Ru/Co3/Cu2 | GGA-PBEsol | strain energy of magnet and cap: 2.04 J/m²
rhodium coated in turn with Ni1, Co3, Ir2 and Zn1 (strain −1.5%) | GGA-PBEsol | strain energy of magnet and cap: 1.82 J/m²